DFT-r2SCAN gives triclinic Al₂₄Pd₉La₄ (P-1) a formation energy of -0.73 eV per atom.
DFT-r2SCAN gives MnGa2Se4 (I-42m) a hole mass (in the ab plane) of 0.72 m_e and a hole mass (along c) of 19 m_e.